Within DFT-r2SCAN, ZnSiAsP [I212121] is found to have a ρ of 4.11 g/cc, a decomposition energy (negative if stable) of 8 meV per atom and a cohesive energy of 3.43 eV per atom.
Within r2SCAN+rVV10, monoclinic Ag3Al5 [Cm] is found to have a magnetization M of 0.00 μ_B/atom.
Within DFT-HSE06, monoclinic Cu2CdIn2Se5 [Cm] is found to have a calculated direct band gap of 0.61 eV and a calculated band gap including spin-orbit coupling of 0.57 eV.
Within r2SCAN+rVV10, SrAlSi [P-6m2] is found to have a ρ of 3.20 g/cc, a decomposition energy (negative if stable) of -40 meV per atom, a cohesive energy of 3.98 eV per atom and a DOS(EF) of 0.38 per eV per atom.
orthorhombic ZnAlSbTe [Pmm2] was studied in DFT-HSE06, where its calculated direct band gap equals 1.52 eV and its calculated band gap including spin-orbit coupling equals 1.17 eV.
monoclinic aluminium niobate [C2/m] was studied in r2SCAN+rVV10, where its electron effective mass for density of states calculations equals 3.30 m_e, its density of states effective mass of holes mdh equals 6.26 m_e, its smallest splitting between the lowest and next conduction bands near the conduction band minimum equals 0.35 eV, its m*e along the lightest axis equals 0.69 m_e, its energy separation between the CBM and the opposite-spin conduction band edge equals 0.00 eV and its energy separation to the next conduction band at the CBM equals 0.51 eV.
Within r2SCAN+rVV10, NaLa2Ag3Te8 [P4mm] is found to have a ρ of 6.78 g/cc, a decomposition energy (negative if stable) of 18 meV per atom, a cohesive energy of 3.65 eV per atom and a DOS(EF) of 0.21 per eV per atom.
Within DFT-r2SCAN, trigonal AgAuSc2O4 [P-3m1] is found to have an average volume per atom of 13.8 Å^3/atom.
monoclinic cadmium tetraphosphide [P21/c] was studied in DFT-r2SCAN, where its ΔHf equals -0.14 eV per atom.
Within r2SCAN+rVV10, triclinic Rb2PbO2(011) surface [P-1] is found to have an E_surf of 0.33 J m-2.
monoclinic LaCoN3 [C2/m] was studied in r2SCAN+rVV10, where its calculated bandgap equals 0.67 eV.
triclinic Fe8AuSe15 [P1] was studied in DFT-r2SCAN, where its ΔHf equals -0.19 eV per atom.